DFT results

According to DD-PBE0 on r2SCAN geometries, an Rh atom dissolved interstitially in amorphous GeSe2 (mean over cells' lowest sites) (remark: not checked against measurements; a learned potential made the glass; the guest binds to a flaw of the glass in some cells; a charge between them is left out, as it didn't stay on the guest; inside a band) has a (3+/+) transition level above the valence band of -0.42 eV.
According to ωB97M-V//r2SCAN+rVV10, the ligand transfer F* + Sn(acac)2 → acac* + SnF(acac), which hands acac to a top Al atom (originally bonded to 5 F) on five-coordinate site of α-AlF3(01-12) (1.92 nm² cell) (remark: r2SCAN+rVV10 missed its lab check on barriers; a higher saddle may lie on the way; a lower path may exist; a more strongly bound state lies off this path; the saddle covers only a later part of the step; the saddle may be that of another motion) has an effective barrier including desorption, defined as the largest rise from any state to a later state of 1.10 eV.